Simulation summary

With RPBE ΔSCF on r2SCAN+rVV10 geometries, we obtain for an F atom (in F6Mo; bonded to Mo; one of 2 alike) of reacted MoF6 (split into F5Mo (on N and Ta) and F (on Ta)) on clean, distorted cubic TaN(100) surface (coverage 0.65 per nm²) (remark: not checked against measurements; the thin slab distorts; the surface is metastable, as it has a lower form; the slab is probably too thin, so it may be 0.4 eV off; other products may be lower) a F 1s core-electron binding energy shift (ΔCEBE) relative to F bound to Mo in an isolated MoF6 molecule once the adsorbate-free substrate's work function is added of -6.20 eV. Calculations on an F atom (in F6Mo; bonded to Mo; one of 2 alike) of reacted MoF6 (turned into F6MoO (with O from the slab, on Al)) on amorphous Al2O3 with 7.2 F atoms/nm² (coverage 0.90 per nm²) with PBEsol ΔSCF on r2SCAN+rVV10 geometries (remark: not checked against measurements; one small patch, and a learned potential made the glass; the surface is metastable, as it has a lower form; other products may be lower; less sure, as electrons probably drifted into a level that the hole pulls down) yield a F 1s BE shift (reference: F attached to Mo in MoF6 vapor) of -1.07 eV.